Computed values

With r2SCAN+D3(BJ), we obtain for triclinic SICl (P1, triclinic) (in the unit cell of SeICl) an average nearest-neighbor distance ⟨d_NN⟩ of 2.306 Å and an average distance from the S site to the atoms in its nearest-neighbour shell of 2.227 Å. Calculations on tetragonal NiIrBaAs2 (I-4m2, tetragonal) with r2SCAN+rVV10 yield a mean density of states in a window of roughly ±0.2 eV centred on E_F of 0.869 states/eV per atom.